Computed values

HSE03 run on Ag4Al3 (Immm), (100) surface, 7.6 Å film (remark: doubtful: it includes the strain energy of another functional's geometry) finished: surface energy = 0.94 J/m2
DFT-r2SCAN run on V2Pt3 (I4/mmm, tetragonal), Ir_Pt center (next to 8 Pt and 4 V), on 1 of 15 sublattice sites finished: lattice constant a = 2.711 Å, lattice constant c = 19.36 Å, mean distance from the doped site to its 12 nearest neighbours = 2.738 Å, change in volume per atom = -0.234 %
DFT-PBEsol run on Sn6S2SeTe3 (C2/m), (010) surface, 6.4 Å film (remark: doubtful) finished: work function = 4.17 eV
DFT-r2SCAN run on La2Pt3AgSn4 (P-4m2, tetragonal), Bi_Sn center (site 2 of 3), on 1 of 16 sublattice sites finished: density of states within about 0.4 eV of the Fermi level = 0.437 states/eV per atom